DFT results

According to DFT (r2SCAN), Ta₂Be₃Ge (P6₃/mmc) has a calculated bandgap of 0.0 eV.
At the r²SCAN+rVV10 level, the SrF₂(110) [Fm3̄m]/LaOF(100) [P4/nmm] interface, lattice match 2 shows an ideal work of separation of 1.72 J/m2, a shortest interatomic distance across the interface of 2.50 Å and a potential step due to the interface dipole of -0.119 eV.
At the r²SCAN+rVV10 with HSE06 band edges level, a Ca₄As₂O(001) [I4/mmm]/BeS(110) [F4̄3m] junction shows an Ev(Ca₄As₂O) - Ev(BeS) of 2.00 eV and an Ec(Ca₄As₂O) - Ec(BeS) of -0.218 eV.
According to r²SCAN+rVV10 with HSE06 band edges, the ScPd₃(110) [Pm3̄m]/AlGaN₂(100) [Pmc2₁] [wurtzite (11-20)] contact, lattice match 2 (remark: this method failed a lab check: a barrier's change between two metals on one substrate) has an n-type SBH of 2.29 eV and a p-type SBH of 2.10 eV.
According to r²SCAN+rVV10 with HSE06 band edges, Fm-3m PbF2(111) on P43212 SiO2(100) has an Ev(PbF₂) - Ev(SiO₂) of 1.28 eV and an Ec(PbF₂) - Ec(SiO₂) of -0.885 eV.
At the r²SCAN+rVV10 with HSE06 band edges level, a BaF₂(111) [Fm3̄m]/CaGeN₂(110) [I4̄2d] junction shows an Ev(BaF₂) - Ev(CaGeN₂) of -4.45 eV and an Ec(BaF₂) - Ec(CaGeN₂) of 0.376 eV.
According to r²SCAN+rVV10 with HSE06 band edges, the Sc₃InN(111) [Pm3̄m]/AlN(0001)B [P6₃mc] contact, lattice match 2 (remark: this method failed a lab check: a barrier's change between two metals on one substrate) has an n-type SBH of 1.29 eV and a p-type SBH of 4.36 eV.
At the r²SCAN+rVV10 level, the CaMg₂N₂(101̄1) [P3̄m1]/MgAl₂C₂(101̄1) [P3̄m1] interface, lattice match 3 shows an ideal work of separation of 2.74 J/m2, a shortest interatomic distance across the interface of 1.96 Å and a potential step due to the interface dipole of -2.26 eV.
According to r²SCAN+rVV10, the NaBr(100) [Fm3̄m]/BaZnO₂(011̄2) [P3₁21] interface has an ideal work of separation of 0.645 J/m2, a shortest interatomic distance across the interface of 2.17 Å and a potential step due to the interface dipole of -0.164 eV.
At the r²SCAN+rVV10 level, the Pd(110) [Fm3̄m]/BeO(112̄0) [P6₃mc] interface, lattice match 3 (remark: this method failed a lab check: work of separation) shows an ideal work of separation of 0.942 J/m2.
According to r²SCAN+rVV10 with HSE06 band edges, a ScN(100) [Fm3̄m]/MgSiN₂(010) [Pna2₁] junction has an Ev(ScN) - Ev(MgSiN₂) of 1.39 eV and an Ec(ScN) - Ec(MgSiN₂) of -3.27 eV.
According to r²SCAN+rVV10, P63/mcm Hf5Ge3(10-10) on F-43m ZnSe(110) has a shortest interatomic distance across the interface of 2.64 Å and a potential step due to the interface dipole of -0.514 eV.
At the r²SCAN+rVV10 level, the KCl(110) [Fm3̄m]/FeSe₂(101) [Pnnm] interface shows an ideal work of separation of 0.281 J/m2, a shortest interatomic distance across the interface of 2.51 Å and a potential step due to the interface dipole of -0.951 eV.
At the r²SCAN+rVV10 with HSE06 band edges level, Pna21 ZnGeN2(010) on Cm ScAl3N4(010) [wurtzite (11-20)] shows an Ev(ZnGeN₂) - Ev(ScAl₃N₄) of 0.742 eV and an Ec(ZnGeN₂) - Ec(ScAl₃N₄) of -1.03 eV.
According to DFT (r2SCAN), SrPtIn₂ (Cmcm) has a cell volume per atom of 25 Å3/atom.
According to r²SCAN+rVV10, the ZrN(100) [Fm3̄m]/TiO(201̄) [C2/m] interface, lattice match 2 has an ideal work of separation of 1.67 J/m2, a shortest interatomic distance across the interface of 2.20 Å and a contact potential of -0.416 eV.
According to r²SCAN+rVV10, W(110) on a MgO(001) (rock salt structure) substrate has an interfacial distance of 2.53 Å.
At the DFT (r2SCAN) level, Ti₃WO (Pm3̄m) (remark: the crystal is unstable) shows a −ΔE for reaction with Mg(s) of 3.45 eV per Mg atom.
At the r²SCAN+rVV10 with HSE06 band edges level, the Zr₂InN(0001) [P6₃/mmc]/GeO₂(101̄0) [P3₁21] contact (remark: this method failed a lab check: a barrier's change between two metals on one substrate) shows an n-type SBH of 1.33 eV and a p-type SBH of 4.10 eV.
At the r²SCAN+rVV10 level, the Al(111) [Fm3̄m]/Cr₂O₃(0001) [R3̄c] interface (remark: this method failed a lab check: work of separation) shows an ideal work of separation of 2.04 J/m2.
At the r²SCAN with HSE06 band edges level, Mo3Si on Si(001) shows an n-type SBH of 0.553 eV and a p-type SBH of 0.566 eV.
At the r²SCAN+rVV10 level, the Gd₂BiO₂(001) [I4/mmm]/CaO(100) [Fm3̄m] interface (remark: this method failed a lab check: work of separation) shows an ideal work of separation of 0.352 J/m2.
At the r²SCAN+rVV10 level, the LiF(100) [Fm3̄m]/SrS(100) [Fm3̄m] interface shows an ideal work of separation of 0.386 J/m2, a shortest interatomic distance across the interface of 2.50 Å and a potential step due to the interface dipole of -0.568 eV.
According to r²SCAN+rVV10 with HSE06 band edges, Fm-3m CaF2(111) on P4/nmm SrTiN2(001) has an Ev(CaF₂) - Ev(SrTiN₂) of -6.37 eV and an Ec(CaF₂) - Ec(SrTiN₂) of 1.20 eV.
At the r²SCAN+rVV10 level, the In(101) [I4/mmm]/CaF₂(111) [Fm3̄m] interface shows a shortest interatomic distance across the interface of 2.88 Å and a potential step due to the interface dipole of 0.409 eV.
According to DFT (r2SCAN), Mo/GaP(001) has a γ_int of 1.27 J/m2.
At the r²SCAN+rVV10 level, Pb(111) on a V-terminated V₂AlC(0001) (211 MAX structure) substrate shows an ideal work of separation of 2.74 J/m2, a work of adhesion Wad (at most 2γ_metal) of 0.931 J/m2, a wetting angle θ of 0 deg and an interfacial distance of 2.35 Å.
At the r²SCAN with HSE06 band edges level, Os/Si(110) shows an n-type SBH of 0.267 eV and a p-type SBH of 0.852 eV. When Os on Si is measured, the Schottky barrier for electrons is 0.7 eV (300 K, n-type).
According to r²SCAN+rVV10 with HSE06 band edges, Fd-3m C(100) on R-3m NaInS2(10-14) has an Ev(C) - Ev(NaInS₂) of 1.61 eV and an Ec(C) - Ec(NaInS₂) of 4.11 eV.
At the r²SCAN+rVV10 with HSE06 band edges level, P-3m1 MgI2(0001) on Immm Rb2PtS2(001), fit 3 shows an Ev(MgI₂) - Ev(Rb₂PtS₂) of -3.45 eV and an Ec(MgI₂) - Ec(Rb₂PtS₂) of -1.72 eV.
According to Boltzmann equation in PET-MAD, on a structure that the potential relaxed and DFT didn't, cubic Ti₂C (temperature: 300) has a MLIP-BTE average phonon linewidth normalized by frequency at room temperature of 0.55 %, an off-diagonal share of the lattice thermal conductivity at room temperature in an MLIP-based BTE calculation of 2.79 %, a relative contribution of four-phonon processes to the scattering of heat-carrying modes at room temperature, from the Boltzmann transport equation with a machine-learned potential of 1.8 % and a phonon mean free path at 50% cumulative lattice thermal conductivity at room temperature (BTE, machine-learning potential) of 80.1 nm.
According to r²SCAN+rVV10, the CaO₂H₂(0001) [P3̄m1]/Cu₂ZnSiS₄(010) [Pmn2₁] interface has an ideal work of separation of 0.267 J/m2, a shortest interatomic distance across the interface of 2.61 Å and a potential step due to the interface dipole of -0.374 eV.